Simulation summary

Task: estimate the DFT (PBEsol) result for BaZrPbO5 [C2/c] ((100)-plane biaxial strain: +0.5%).
Answer: direction-averaged hole mass m_h (harmonic mean) 0.680 mₑ, energy relative to the unstrained structure 0.338 meV per atom and mean biaxial stress (tension positive) 0.960 GPa

Task: estimate the r2SCAN+D3(BJ) result for C8H4N2S2 [P21/c].
Answer: direction-averaged hole mass m_h (harmonic mean) 2.678 mₑ

Task: estimate the N12 result for Cu2ScAlSe4 [I-42m] (remark: doubtful).
Answer: direction-averaged hole mass m_h (harmonic mean) 0.932 mₑ

Task: estimate the DFT (PBEsol) result for Pb3Zn3S2Se4 [Cm].
Answer: direction-averaged hole mass m_h (harmonic mean) 0.640 mₑ

Task: estimate the HSE06 hybrid DFT result for NaCuCdS2 [P3m1] (at a pressure of 6 GPa) (remark: doubtful).
Answer: direction-averaged hole mass m_h (harmonic mean) 0.425 mₑ

Task: estimate the HSE06+D3 result for SeS [P1] (+2% biaxial strain in the (001) plane) (remark: doubtful).
Answer: direction-averaged hole mass m_h (harmonic mean) 0.867 mₑ

Q: What does HSE06+D3 give for C11H13ClN2O [P-1] (+1.5% axial strain along [100] at fixed cross-section) (remark: doubtful)?
A: The direction-averaged hole mass m_h (harmonic mean) is 5.938 mₑ.

Task: estimate the HSE06+D3(BJ) result for C30H36Br2N2O4 [P-1] (at 0.5 GPa) (remark: doubtful).
Answer: direction-averaged hole mass m_h (harmonic mean) 2.466 mₑ

Q: What does SCAN give for PbMoO4 [I41/a] (at a pressure of 16 GPa)?
A: The direction-averaged hole mass m_h (harmonic mean) is 0.962 mₑ.

Task: estimate the DFT-LDA result for CsLiZnTe2 [I-4m2].
Answer: direction-averaged hole mass m_h (harmonic mean) 0.401 mₑ, Hill shear modulus 18.63 GPa, VRH-averaged elastic modulus E 46.59 GPa, elastic tensor component C11 62.55 GPa and elastic tensor component C12 14.80 GPa

Q: What does OFR2 give for Rb2MgF2I2 [I4/mmm] (remark: doubtful)?
A: The direction-averaged hole mass m_h (harmonic mean) is 0.960 mₑ.

Q: What does r2SCAN meta-GGA give for Mg3Sb2O8 [Cmce] (remark: doubtful)?
A: The direction-averaged hole mass m_h (harmonic mean) is 2.397 mₑ.

Task: estimate the r2SCAN+D4 result for Li4CdN2 [C2/m].
Answer: direction-averaged hole mass m_h (harmonic mean) 1.198 mₑ and median optical transition energy 3.997 eV

Task: estimate the LDA+U result for PbCuF4 [C2/m].
Answer: direction-averaged hole mass m_h (harmonic mean) 2.243 mₑ and highest spin magnetic moment among all atomic sites 0.780 μB

Q: What does vdW-DF-C09 give for TiRuAl2 [F-43m] ((111)-plane biaxial strain: +0.75%)?
A: The direction-averaged hole mass m_h (harmonic mean) is 0.605 mₑ.

Task: estimate the rVV10 result for C18H10Cl2O2S2 [P-1] (at 0.5 GPa).
Answer: direction-averaged hole mass m_h (harmonic mean) 4.691 mₑ